Ru(0001), with a quarter layer of O in hcp hollows (2×2), N atom (bonded to 2 C and Zr; one of 2 alike) of intact adsorbed Zr(NMe2)4, coverage 0.99 per nm²
functional: PBEsol ΔSCF on r2SCAN+rVV10 geometries
remark: not checked against measurements; the hole is probably overscreened in this small cell
N 1s BE shift (adsorbate-free surface WF added, ref. N bonded to 2 C and Zr in TDMAZ gas): 0.13 eV

amorphous SiO2 with 4.1 OH groups/nm², N atom (in a molecule with no bond to the surface; bonded to 2 H and C; accepting an H bond from O) of intact adsorbed aniline, surface coverage 0.69 nm⁻²
functional: HSE06 ΔSCF on r2SCAN+rVV10 geometries
remark: not checked against measurements; one small patch, and a learned potential made the glass; the surface is metastable, as it has a lower form
N 1s CLS vs. N bonded to 2 H and C in gaseous benzenamine: 0.02 eV

beta-N4Si3 (space group P63/m, No. 176), Au replacing Si (Au_Si), charge -1, atom: N with 2 Si at 1.65 Å and 1 Au at 2.22 Å, 2.2 Å from the defect
functional: HSE06 ΔSCF on r2SCAN geometries
remark: such values missed their lab check; the ground state's spin is unsure
N 1s binding energy shift with respect to the corresponding site in the pristine bulk: -2.34 eV
N 1s core-level shift with respect to the site-averaged pristine bulk value: -2.24 eV

wurtzite AlN (space group P63mc), interstitial Al, charge -1, atom: N with 5 Al at 1.80 to 2.07 Å, 1.8 Å from the defect
functional: r2SCAN ΔSCF
remark: such values missed their lab check
N 1s BE shift vs. pristine crystal: -0.93 eV
initial-state term of ΔE_B(N 1s) (defective minus perfect crystal): -0.68 eV
final-state relaxation contribution to the N 1s BE shift from the perfect-lattice value: -0.25 eV

chlorine-passivated Si(100)-2×1 surface with a single Cl on every dimer atom, N atom (in C4H12N2Sn; bonded to 2 C and Sn; N-C 1.44 to 1.45 Å, N-Sn 2.02 Å) of reacted Sn(NMe2)4 (split into C4H12Cl2N2Sn (with Cl2 from the slab, with no bond to the surface) and 2 × C2H6N (on Si)), surface coverage 0.85 nm⁻²
functional: r2SCAN ΔSCF on r2SCAN+rVV10 geometries
remark: not checked against measurements; other products may be lower
ΔBE(N 1s) relative to N bound to 2 C and Sn in TDMASn vapor: 0.13 eV
initial-state shift ΔE_init(N 1s) relative to N bonded to 2 C and Sn in a free Sn(NMe2)4 molecule: 1.48 eV
final-state (screening) part of the N 1s shift (relative to N bonded to 2 C and Sn in gaseous Sn(NMe2)4): -1.35 eV

pseudomorphic Al0.25Ga0.75N/GaN(0001), N atom (bonded to 1 H at 1.00 Å, 1 Al at 1.91 Å and 2 Ga at 1.97 Å; bonded to the added H; 3.9 Å into the Al0.25Ga0.75N from the interface at the N face (000-1) of GaN) at interstitial H (charge +1; 4.9 Å into the Al0.25Ga0.75N from the interface at the N face (000-1) of GaN) in a stack
functional: PBEsol ΔSCF on HSE06 geometries
remark: atoms' shifts narrowly missed their lab check; one small model of the interface; the alloy is an ordered stand-in; includes this model's interface dipole
shift in the nitrogen 1s core-electron binding energy from its mean inside the pristine GaN: 1.06 eV
initial-state component of the N 1s binding-energy shift, referenced to the average peak position inside the pristine GaN: 0.54 eV
core-hole relaxation part of the N 1s chemical shift with respect to the mean line inside the defect-free GaN: 0.52 eV

bare amorphous InGaZnO4, N atom (in C6H15InN; bonded to 3 C and In) of reacted (3-dimethylaminopropyl)dimethylindium (split into C6H15InN (on O) and CH3 (on In)), coverage 0.86 per nm²
functional: HSE06 ΔSCF on r2SCAN+rVV10 geometries
remark: not checked against measurements; one small patch, and a learned potential made the glass; other products may be lower
core-level N 1s binding-energy shift (relative to N bonded to 3 C and In in gaseous InMe2(dmp)): 0.31 eV

clean monoclinic ZrO2(-111) surface, N atom (in C6H18N3Zr; bonded to 2 C and Zr, and to Zr of the surface; N-C 1.46 to 1.47 Å, N-Zr 2.24 Å, N-surface Zr 2.32 Å) of reacted Zr(NMe2)4 (split into C6H18N3Zr (on O and Zr) and C2H6N (on Zr)), surface coverage 0.75 nm⁻²
functional: PBEsol ΔSCF on r2SCAN+rVV10 geometries
remark: not checked against measurements; other products may be lower
N 1s BE shift vs. N bonded to 2 C and Zr in TDMAZ vapor: 0.38 eV

Al0.25Ga0.75N with Si3N4 films on its polar faces, N atom (bonded to 1 H at 1.02 Å, 2 Si at 1.82 Å and 1 Ga at 2.01 Å; bonded to the added H; 1.2 Å into the amorphous Si3N4 from the interface at the metal face (0001) of Al0.25Ga0.75N) at interstitial H (charge +1; 1.5 Å into the amorphous Si3N4 from the interface at the metal face (0001) of Al0.25Ga0.75N) in a stack
functional: PBEsol ΔSCF on HSE06 geometries
remark: atoms' shifts narrowly missed their lab check; one small model of the interface
defect-induced shift in the N 1s binding energy of the same atom: 2.61 eV
initial-state term of ΔE_B(N 1s) relative to the same atom in the defect-free model: 2.34 eV
final-state (screening) contribution to the N 1s binding energy shift relative to the same atom in the defect-free structure: 0.27 eV

wurtzite GaN (space group P63mc), interstitial Ir, charge +1, atom: N with 1 Ir at 1.81 Å and 2 Ga at 1.87 to 1.94 Å, 1.8 Å from the defect
functional: r2SCAN ΔSCF
remark: such values missed their lab check; less sure, as charge may have moved towards the hole
N 1s BE shift vs. pristine crystal: 0.43 eV
final-state relaxation contribution to the N 1s BE shift from the perfect-lattice value: -0.58 eV

SiO2 on Si3N4, N atom (bonded to 3 Si at 1.67 to 1.78 Å; 2.8 Å from the defect's centre; 6.5 Å into the amorphous Si3N4 from the interface) at an N vacancy (charge +1; 4.6 Å into the amorphous Si3N4 from the interface) in a stack
functional: r2SCAN ΔSCF on HSE06 geometries
remark: atoms' shifts narrowly missed their lab check; one small model of the interface
defect-induced shift in the N 1s binding energy of the same atom: 0.14 eV

bare Mo(110), N atom (in C8H24N4Ta; bonded to 2 C and Ta, and to Mo of the surface; one of 3 alike) of the adsorbed product of the step Ta(NMe2)5 → Ta(NMe2)4* + NMe2*, coverage 0.89 per nm²
functional: PBEsol ΔSCF on r2SCAN+rVV10 geometries
remark: not checked against measurements; the product may have lower forms
N 1s binding energy shift relative to the average over inequivalent N atoms bonded to 2 C and Ta in gas-phase Ta(NMe2)5, with the work function of the adsorbate-free surface added: 1.04 eV

Si4O5N2 on (001) silicon, N atom (bonded to 1 H at 1.03 Å and 3 Si at 1.78 to 1.84 Å; bonded to the added H; 4.0 Å into the amorphous Si4O5N2 from the interface) at interstitial H (charge +1; 4.9 Å into the amorphous Si4O5N2 from the interface) in a stack
functional: HSE06 ΔSCF
remark: atoms' shifts narrowly missed their lab check; one small model of the interface
N 1s core-level shift with respect to the mean binding energy in the interior of a-Si4O5N2 without the defect: 3.30 eV

amorphous Al2O3 surface at a coverage of 7.2 F atoms per nm², N atom (bonded to 2 C and Si, and to Al of the surface) of intact adsorbed SiH3(NiPr2), surface coverage 0.90 nm⁻²
functional: HSE06 ΔSCF on r2SCAN+rVV10 geometries
remark: not checked against measurements; one small patch, and a learned potential made the glass; the surface is metastable, as it has a lower form; a bond of the surface opens
N 1s core-level shift (CLS) referenced to N coordinated by 2 C and Si in gas-phase SiH3(NiPr2): 2.40 eV

surface-hydroxylated m-HfO2(-111) (2.3 OH_t and 2.3 OH_br per nm²), N atom (in C9H17HfN2O3; bonded to 2 C and Hf, and to Hf of the surface; one of 2 alike) of the adsorbed product of the step O-Hf(C5H5)(NMe2)2* + O3 → O-Hf(C5H5)(NMe2)(NMeCH2-OOOH)* (earlier: HfCp(NMe2)3 binds at O-H and loses NMe2 as HNMe2), surface coverage 0.76 nm⁻²
functional: r2SCAN ΔSCF on r2SCAN+rVV10 geometries
remark: not checked against measurements; the product may have lower forms
ΔBE(N 1s) vs. N bonded to 2 C and 1 Hf in HfCp(NMe2)3(g): 0.20 eV
initial-state component of the N 1s chemical shift with respect to N with one Hf and 2 C neighbours in cyclopentadienyl tris(dimethylamino)hafnium vapour: 1.27 eV
N 1s XPS shift, final-state part (ref. N bonded to 2 C and 1 Hf in HfCp(NMe2)3 gas): -1.07 eV

BN (space group F-43m), B on N's site, charge +2, atom: N with 4 B at 1.49 to 1.64 Å, 2.5 Å from the defect
functional: PBEsol ΔSCF on r2SCAN geometries
remark: such values missed their lab check; less sure, as charge may have moved towards the hole
N 1s BE shift vs. pristine crystal: 1.44 eV

Si3N4 on Si(001), N atom (bonded to 3 Si at 1.70 to 1.72 Å; 2.6 Å from the defect's centre; 2.1 Å into the amorphous Si3N4 from the interface) at interstitial H (charge -1; 1.1 Å into the amorphous Si3N4 from the interface) in a stack
functional: r2SCAN ΔSCF on HSE06 geometries
remark: atoms' shifts narrowly missed their lab check; one small model of the interface
N 1s core-level shift with respect to the mean binding energy in the interior of a-Si3N4 without the defect: -0.97 eV

bare NiAl(110) surface, N atom (bonded to 2 C and Si) of intact adsorbed SiH2(NMe2)2, surface coverage 1.08 nm⁻²
functional: r2SCAN ΔSCF on r2SCAN+rVV10 geometries
remark: not checked against measurements; the hole is probably overscreened in this small cell
core-level N 1s binding-energy shift (relative to N bonded to 2 C and Si in gaseous SiH2(NMe2)2, after adding the adsorbate-free surface's work function): -0.30 eV
final-state (screening) part of the N 1s shift (relative to N bonded to 2 C and Si in gaseous SiH2(NMe2)2, after adding the adsorbate-free surface's work function): -2.19 eV

pseudomorphic Al0.5Ga0.5N/GaN(0001), N atom (bonded to 1 Al at 1.90 Å and 3 Ga at 1.96 Å; 1.0 Å into the Al0.5Ga0.5N from the interface at the Ga face (0001) of GaN) in a stack
functional: HSE06 ΔSCF
remark: atoms' shifts narrowly missed their lab check; one small model of the interface; the alloy is an ordered stand-in; includes this model's interface dipole
N 1s CLS vs. mean BE inside GaN: 0.04 eV

clean Si-Co-Si trilayer-terminated CoSi2(111), N atom (bonded to 3 Si of the surface) of adsorbed atomic N, surface coverage 0.91 nm⁻²
functional: RPBE ΔSCF on r2SCAN+rVV10 geometries
remark: not checked against measurements; a bond of the surface opens
N 1s binding energy shift relative to N bonded to 3 H in gas-phase NH3, with the work function of the adsorbate-free surface added: -3.87 eV

bare TiN(100) surface, N atom (bonded to 2 C and Si, and to Ti of the surface) of intact adsorbed SiMe3(NMe2), surface coverage 0.86 nm⁻²
functional: r2SCAN ΔSCF on r2SCAN+rVV10 geometries
remark: not checked against measurements; the hole is probably overscreened in this small cell
N 1s core-level shift vs. N bound to 2 C and Si in gas-phase DMATMS after adding the work function of the adsorbate-free surface: -0.41 eV
final-state contribution to the N 1s core-level shift relative to N bonded to 2 C and Si in gas-phase SiMe3(NMe2) (work function of the adsorbate-free surface added): -1.97 eV

bare Ir(111) slab, N atom (in C9H17N2Zr; bonded to 2 C and Zr, and to Ir of the surface; one of 2 alike) of reacted ZrCp(NMe2)3 (split into C9H17N2Zr (on Ir) and C2H6N (on Ir)), surface coverage 0.98 nm⁻²
functional: PBEsol ΔSCF on r2SCAN+rVV10 geometries
remark: not checked against measurements; other products may be lower
N 1s core-level shift (CLS) referenced to N bonded to 2 C and Zr in a free ZrCp(NMe2)3 molecule, with the adsorbate-free substrate's work function added: 1.34 eV